DFT results

crystal	space group	method	remark	net magnetic moment μ [Bohr magnetons per atom]
monoclinic ordered In₀.₂Al₀.₈As	No. 9	r2SCAN+rVV10	-	0.00
monoclinic Cu1 Ni4 O8	No. 12	r2SCAN+U	-	0.08
tetragonal Mn2 Na1 O8 Tl1	No. 82	r²SCAN	-	0.00
trigonal Ag1 Br6 Cs2 Fe1	No. 164	r2SCAN+rVV10	-	0.00
Ti3Ni2Si	Fd-3m	r²SCAN	-	0.33
cubic Ba2 Li1 O6 Pu1	No. 225	r²SCAN	-	0.00
monoclinic Ba2 O8 Pt3	No. 12	r2SCAN+rVV10	-	0.00
cubic Cd1 Cr4 Mg1 O8	No. 216	r2SCAN+U	-	0.00
tetragonal Br2 Cl4 Cs2 Pt1	No. 139	PBE	-	0.00
rhombohedral potassium hexafluorobismuthate (KBiF₆)	No. 148	PBE	-	0.00
monoclinic Cl5 Te1 W2	No. 12	r2SCAN+rVV10	-	0.00
rhombohedral F6 Mn1 Pb1	No. 148	r2SCAN+U	the magnetic order is undecided	0.38
orthorhombic F6 Ge2 Mn1	No. 72	r2SCAN+U	-	0.00
SrMn2H6	Imma	r²SCAN	-	0.00
trigonal Be2 Cs1 F5	No. 150	HSE06	-	0.00
orthorhombic Ga3 Lu1 Zr4	No. 63	r²SCAN	-	0.00
orthorhombic potassium aurate (KAuO₂)	No. 47	HSE06	-	0.00
Na2C2O5	Amm2	HSE06	-	0.00
orthorhombic Cl6 Mg1 Mn2	No. 58	r2SCAN+U	-	0.00
triclinic Au1 Br4 Cu1	No. 1	r2SCAN+D4	-	0.00
monoclinic B1 Be2 F7	No. 5	r²SCAN	-	0.00
hexagonal Co3 Si1 Zr2	No. 194	r²SCAN	-	0.00
Ruddlesden–Popper Sr₄Ti₃O₁₀	-	r²SCAN	-	0.00
rhombohedral Ag1 Mn1 O3	No. 148	r2SCAN+U	-	0.40
tetragonal Nd1 S1 Sn1 Y1	No. 109	r2SCAN+rVV10	4f moments left out	0.00
K2MnPdF6	P4/m	r2SCAN+U	-	0.00
orthorhombic As4 Ca3	No. 55	r²SCAN	-	0.00
hexagonal Ir5 La1	No. 191	r²SCAN	-	0.00
trigonal magnesium hexafluorosilicate (MgSiF₆)	No. 149	r2SCAN0	-	0.00
monoclinic Dy1 Li1 Te2	No. 10	r2SCAN+rVV10	4f moments left out	0.00
cubic Al1 F6 K1 Mg1	No. 216	r²SCAN	-	0.00
rhombohedral (CH₆N₃)(BF₄)	No. 160	r2SCAN+rVV10	-	0.00